PBEsol + Boltzmann transport gives bcc Mo(111) roughened by a half-monolayer strip of its own atoms between two straight steps (steps about 11.6 Å apart, 103 Å² surface cell) (remark: the same calculation in r2SCAN missed its lab check) a non-specularity 1 − p of electron scattering (0 if specular) of 0.855, a surface-scattering contribution to the resistivity–thickness product per surface, thick-film limit, averaged over current directions of 9.63 μΩ cm nm, an excess resistivity–thickness product per surface in the thick-film limit, with current along the [10-1] step edges of 9.66 μΩ cm nm and a product of film thickness and extra resistivity from each surface of a thick film, in the [1-21] direction across the step edges of 9.59 μΩ cm nm. LAK + Boltzmann transport gives Al-terminated NiAl(100) surface, CsCl structure type, atomically flat and clean (primitive surface cell) (remark: the same calculation in r2SCAN missed its lab check on pure metals) a non-specularity 1 − p of electron scattering (0 if specular) of 0.026, a slope of film resistivity versus inverse thickness per surface, thick-film limit of 0.30 μΩ cm nm, a diffuse scattering fraction 1 - p before relaxation (0 for specular scattering) of 0.018 and a resistivity size-effect coefficient per surface, Δρ × t, thick-film limit, diffuse limit (p = 0) of 11.29 μΩ cm nm. r2SCAN + Boltzmann transport predicts that O-covered hcp Ru(10-11), coverage of one O atom per surface cell (cut with its top layer 0.34 Å above the next, 105 Å² surface cell) (remark: this method missed its lab check) has a non-specularity 1 − p of electron scattering (0 if specular) of 0.660, a surface-scattering contribution to the resistivity–thickness product per surface, thick-film limit, averaged over current directions of 5.95 μΩ cm nm, a one surface's contribution to (ρ − ρ0)d in a thick film with current along [1-210] of 5.65 μΩ cm nm, a one surface's contribution to (ρ − ρ0)d in a thick film with current along [10-1-2] of 6.25 μΩ cm nm, a diffuse electron scattering cross section per defect of 14.5 Å² and an added resistivity × thickness versus the clean surface, scaled to one defect per nm² of 1.31 μΩ cm nm. PBEsol + Boltzmann transport gives thin melt-quenched SiO2 liner on bcc Mo(111) (layer of 39 atoms per nm², mean of 2 samples, 155 Å² surface cell) (remark: the same calculation in r2SCAN missed its lab check; a learned potential made the layer) a non-specularity 1 − p of electron scattering (0 if specular) of 0.872 and a slope of film resistivity versus inverse thickness per surface, thick-film limit of 9.81 μΩ cm nm. r2SCAN + Boltzmann transport gives Si-terminated fluorite CoSi2(111) with an ordered adlayer of one H atom per primitive surface cell (cut with its top layer 0.77 Å above the next (Co) layer, primitive surface cell) (remark: this method missed its lab check on pure metals; the layer's order was imposed; the layer has no moiré or disorder to scatter from) a non-specularity 1 − p of electron scattering (0 if specular) of 0.308 and a slope of film resistivity versus inverse thickness per surface, thick-film limit of 5.82 μΩ cm nm. LAK + Boltzmann transport predicts that bcc W(110) slab with one O adsorbate atom per surface supercell (114 Å² surface cell) (remark: the same calculation in r2SCAN missed its lab check) has a non-specularity 1 − p of electron scattering (0 if specular) of 0.235, a surface-scattering contribution to the resistivity–thickness product per surface, thick-film limit, averaged over current directions of 3.84 μΩ cm nm, a one surface's contribution to (ρ − ρ0)d in a thick film with current along [001] of 4.82 μΩ cm nm, a one surface's contribution to (ρ − ρ0)d in a thick film with current along [1-10] of 2.86 μΩ cm nm, a diffuse electron scattering cross section per defect of 23.5 Å² and an added resistivity × thickness versus the clean surface, scaled to one defect per nm² of 3.84 μΩ cm nm. PBEsol + Boltzmann transport gives fcc Ir(100) with 7.6 O atoms per nm², deposited at random and annealed (mean of 2 samples, 118 Å² surface cell) (remark: the same calculation in r2SCAN missed its lab check) a non-specularity 1 − p of electron scattering (0 if specular) of 0.690 and a slope of film resistivity versus inverse thickness per surface, thick-film limit of 5.07 μΩ cm nm. PBEsol + Boltzmann transport predicts that Si-terminated TiSi(100) surface, FeB structure type, atomically flat and clean (cut with its top layer 0.57 Å above the next (Si) layer, primitive surface cell) (remark: the same calculation in r2SCAN missed its lab check on pure metals) has a non-specularity 1 − p of electron scattering (0 if specular) of 0.310, a surface-scattering contribution to the resistivity–thickness product per surface, thick-film limit, averaged over current directions of 16.89 μΩ cm nm, a one surface's contribution to (ρ − ρ0)d in a thick film with current along [010] of 18.02 μΩ cm nm, a one surface's contribution to (ρ − ρ0)d in a thick film with current along [001] of 15.78 μΩ cm nm, a diffuse scattering fraction 1 - p before relaxation (0 for specular scattering) of 0.299 and a resistivity size-effect coefficient per surface, Δρ × t, thick-film limit, diffuse limit (p = 0) of 54.54 μΩ cm nm. LAK + Boltzmann transport gives NbSi2(10-10) (C40 phase) with a clean, flat Si-terminated surface (cut with its top layer 0.66 Å above the next (Si) layer, termination variant 1, primitive surface cell) (remark: the same calculation in r2SCAN missed its lab check on pure metals) a non-specularity 1 − p of electron scattering (0 if specular) of 0.323, a surface-scattering contribution to the resistivity–thickness product per surface, thick-film limit, averaged over current directions of 10.37 μΩ cm nm, a one surface's contribution to (ρ − ρ0)d in a thick film with current along [1-210] of 9.42 μΩ cm nm, a one surface's contribution to (ρ − ρ0)d in a thick film with current along [0001] of 11.32 μΩ cm nm, a diffuse scattering fraction 1 - p before relaxation (0 for specular scattering) of 0.309 and a resistivity size-effect coefficient per surface, Δρ × t, thick-film limit, diffuse limit (p = 0) of 32.14 μΩ cm nm. PBEsol + Boltzmann transport predicts that fcc Cu(110) with one adsorbed O atom per cell (108 Å² surface cell) (remark: the same calculation in r2SCAN missed its lab check) has a non-specularity 1 − p of electron scattering (0 if specular) of 0.395, a surface-scattering contribution to the resistivity–thickness product per surface, thick-film limit, averaged over current directions of 5.18 μΩ cm nm, a one surface's contribution to (ρ − ρ0)d in a thick film with current along [1-10] of 4.41 μΩ cm nm, a one surface's contribution to (ρ − ρ0)d in a thick film with current along [001] of 5.95 μΩ cm nm, a diffuse electron scattering cross section per defect of 30.7 Å² and an added resistivity × thickness versus the clean surface, scaled to one defect per nm² of 4.03 μΩ cm nm. r2SCAN + Boltzmann transport predicts that PtSi(010) (MnP structure type) with a single F atom adsorbed per surface supercell (134 Å² surface cell) (remark: this method missed its lab check on pure metals) has a non-specularity 1 − p of electron scattering (0 if specular) of 0.544, a surface-scattering contribution to the resistivity–thickness product per surface, thick-film limit, averaged over current directions of 15.85 μΩ cm nm, a one surface's contribution to (ρ − ρ0)d in a thick film with current along [100] of 16.85 μΩ cm nm, a one surface's contribution to (ρ − ρ0)d in a thick film with current along [001] of 14.82 μΩ cm nm, a diffuse electron scattering cross section per defect of 31.8 Å² and an added resistivity × thickness versus the clean surface, scaled to one defect per nm² of 9.25 μΩ cm nm. PBEsol + spin-orbit coupling + Boltzmann transport predicts that OsAl(110) (CsCl structure type) with a single F atom adsorbed per surface supercell (102 Å² surface cell) (remark: the same calculation in r2SCAN missed its lab check on pure metals; the bare face reconstructs in this cell) has a non-specularity 1 − p of electron scattering (0 if specular) of 0.706, a surface-scattering contribution to the resistivity–thickness product per surface, thick-film limit, averaged over current directions of 8.21 μΩ cm nm, a one surface's contribution to (ρ − ρ0)d in a thick film with current along [001] of 6.19 μΩ cm nm, a one surface's contribution to (ρ − ρ0)d in a thick film with current along [1-10] of 10.21 μΩ cm nm, a diffuse electron scattering cross section per defect of 23.6 Å² and an added resistivity × thickness versus the clean surface, scaled to one defect per nm² of 2.74 μΩ cm nm. LAK + Boltzmann transport gives fcc Rh(100) surface with one Si adatom per surface cell (116 Å² surface cell) (remark: the same calculation in r2SCAN missed its lab check) a non-specularity 1 − p of electron scattering (0 if specular) of 0.544, a slope of film resistivity versus inverse thickness per surface, thick-film limit of 3.59 μΩ cm nm, a diffuse electron scattering cross section per defect of 12.1 Å² and an added resistivity × thickness versus the clean surface, scaled to one defect per nm² of 0.80 μΩ cm nm. LAK + Boltzmann transport gives Al-terminated θ-CuAl2(110) with 8.0 O atoms per nm², deposited at random and annealed (mean of 2 samples, cut with its top layer 1.35 Å above the next (Al) layer, termination variant 1, 163 Å² surface cell) (remark: the same calculation in r2SCAN missed its lab check on pure metals) a non-specularity 1 − p of electron scattering (0 if specular) of 0.763, a surface-scattering contribution to the resistivity–thickness product per surface, thick-film limit, averaged over current directions of 10.25 μΩ cm nm, a one surface's contribution to (ρ − ρ0)d in a thick film with current along [001] of 10.17 μΩ cm nm and a one surface's contribution to (ρ − ρ0)d in a thick film with current along [1-10] of 10.33 μΩ cm nm. PBEsol + spin-orbit coupling + Boltzmann transport predicts that Al-terminated CsCl-type IrAl(111) with a flat, clean surface (primitive surface cell) (remark: the same calculation in r2SCAN missed its lab check on pure metals) has a non-specularity 1 − p of electron scattering (0 if specular) of 0.570, a slope of film resistivity versus inverse thickness per surface, thick-film limit of 24.89 μΩ cm nm, a diffuse scattering fraction 1 - p before relaxation (0 for specular scattering) of 0.572 and a resistivity size-effect coefficient per surface, Δρ × t, thick-film limit, diffuse limit (p = 0) of 43.67 μΩ cm nm. PBEsol + Boltzmann transport gives Al-terminated D022 Al3Ta(001) with a flat, clean surface (primitive surface cell) (remark: the same calculation in r2SCAN missed its lab check on pure metals) a non-specularity 1 − p of electron scattering (0 if specular) of 0.028, a slope of film resistivity versus inverse thickness per surface, thick-film limit of 2.65 μΩ cm nm, a diffuse scattering fraction 1 - p before relaxation (0 for specular scattering) of 0.015 and a resistivity size-effect coefficient per surface, Δρ × t, thick-film limit, diffuse limit (p = 0) of 92.87 μΩ cm nm. r2SCAN + Boltzmann transport gives SiOCH-capped NiAl(110) in the CsCl structure, thin cap generated by melt-quench (layer of 61 atoms per nm², mean of 2 samples, 93 Å² surface cell) (remark: this method missed its lab check on pure metals; a learned potential made the layer) a non-specularity 1 − p of electron scattering (0 if specular) of 0.897, a surface-scattering contribution to the resistivity–thickness product per surface, thick-film limit, averaged over current directions of 12.42 μΩ cm nm, a one surface's contribution to (ρ − ρ0)d in a thick film with current along [001] of 8.68 μΩ cm nm and a one surface's contribution to (ρ − ρ0)d in a thick film with current along [1-10] of 16.18 μΩ cm nm. LAK + Boltzmann transport predicts that C54 TiSi2(001) with one surface Si vacancy per cell (157 Å² surface cell, with a the shortest axis and c the longest) (remark: the same calculation in r2SCAN missed its lab check on pure metals; the bare face reconstructs in this cell; includes a change of the whole surface's reconstruction) has a non-specularity 1 − p of electron scattering (0 if specular) of 0.472, a surface-scattering contribution to the resistivity–thickness product per surface, thick-film limit, averaged over current directions of 7.73 μΩ cm nm, a one surface's contribution to (ρ − ρ0)d in a thick film with current along [100] of 8.09 μΩ cm nm, a one surface's contribution to (ρ − ρ0)d in a thick film with current along [010] of 7.37 μΩ cm nm, a diffuse electron scattering cross section per defect of 32.0 Å² and an added resistivity × thickness versus the clean surface, scaled to one defect per nm² of 5.24 μΩ cm nm. LAK + Boltzmann transport predicts that hcp Ru(10-10) roughened by 0.5 monolayer of its own atoms on random lattice sites and then under a thin melt-quenched RuO2 layer (layer of 42 atoms per nm², mean of 2 samples, cut with its top layer 0.78 Å above the next, 92 Å² surface cell) (remark: the same calculation in r2SCAN missed its lab check; a learned potential made the layer) has a non-specularity 1 − p of electron scattering (0 if specular) of 0.828, a surface-scattering contribution to the resistivity–thickness product per surface, thick-film limit, averaged over current directions of 5.60 μΩ cm nm, a one surface's contribution to (ρ − ρ0)d in a thick film with current along [1-210] of 7.65 μΩ cm nm and a one surface's contribution to (ρ − ρ0)d in a thick film with current along [0001] of 3.55 μΩ cm nm. r2SCAN + Boltzmann transport predicts that MnP-type NiSi(010) with a flat, clean surface (114 Å² surface cell) (remark: this method missed its lab check on pure metals) has a non-specularity 1 − p of electron scattering (0 if specular) of 0.393, a surface-scattering contribution to the resistivity–thickness product per surface, thick-film limit, averaged over current directions of 8.53 μΩ cm nm, a one surface's contribution to (ρ − ρ0)d in a thick film with current along [100] of 5.07 μΩ cm nm, a one surface's contribution to (ρ − ρ0)d in a thick film with current along [001] of 11.98 μΩ cm nm, a diffuse scattering fraction 1 - p before relaxation (0 for specular scattering) of 0.332 and a resistivity size-effect coefficient per surface, Δρ × t, thick-film limit, diffuse limit (p = 0) of 21.69 μΩ cm nm. r2SCAN + Boltzmann transport gives D022 Al3V(112) with a flat, clean surface (primitive surface cell) (remark: this method missed its lab check on pure metals) a non-specularity 1 − p of electron scattering (0 if specular) of 0.621, a surface-scattering contribution to the resistivity–thickness product per surface, thick-film limit, averaged over current directions of 114.64 μΩ cm nm, a one surface's contribution to (ρ − ρ0)d in a thick film with current along [11-1] of 139.31 μΩ cm nm, a one surface's contribution to (ρ − ρ0)d in a thick film with current along [1-10] of 90.56 μΩ cm nm, a diffuse scattering fraction 1 - p before relaxation (0 for specular scattering) of 0.596 and a resistivity size-effect coefficient per surface, Δρ × t, thick-film limit, diffuse limit (p = 0) of 184.58 μΩ cm nm. r2SCAN + Boltzmann transport predicts that TiN-capped fcc Al(111) with a thin, melt-quenched cap (layer of 43 atoms per nm², mean of 2 samples, 111 Å² surface cell) (remark: this method missed its lab check; a learned potential made the layer; so thin a layer can crystallize, which makes the result depend on the cell) has a non-specularity 1 − p of electron scattering (0 if specular) of 0.942 and a slope of film resistivity versus inverse thickness per surface, thick-film limit of 8.92 μΩ cm nm. r2SCAN + Boltzmann transport predicts that P-3m1 Pt2Al3(01-12) with one adsorbed H atom per cell (151 Å² surface cell) (remark: this method missed its lab check on pure metals) has a non-specularity 1 − p of electron scattering (0 if specular) of 0.567, a surface-scattering contribution to the resistivity–thickness product per surface, thick-film limit, averaged over current directions of 16.38 μΩ cm nm, a one surface's contribution to (ρ − ρ0)d in a thick film with current along [2-1-10] of 4.74 μΩ cm nm, a one surface's contribution to (ρ − ρ0)d in a thick film with current along [01-1-1] of 28.19 μΩ cm nm, a diffuse electron scattering cross section per defect of 7.4 Å² and an added resistivity × thickness versus the clean surface, scaled to one defect per nm² of 2.13 μΩ cm nm. r2SCAN + Boltzmann transport gives Al-terminated D023 Al3Zr(110) with a flat, clean surface (primitive surface cell) (remark: this method missed its lab check on pure metals) a non-specularity 1 − p of electron scattering (0 if specular) of 0.334, a surface-scattering contribution to the resistivity–thickness product per surface, thick-film limit, averaged over current directions of 16.78 μΩ cm nm, a one surface's contribution to (ρ − ρ0)d in a thick film with current along [1-10] of 12.92 μΩ cm nm, a one surface's contribution to (ρ − ρ0)d in a thick film with current along [001] of 20.83 μΩ cm nm, a diffuse scattering fraction 1 - p before relaxation (0 for specular scattering) of 0.478 and a resistivity size-effect coefficient per surface, Δρ × t, thick-film limit, diffuse limit (p = 0) of 50.28 μΩ cm nm.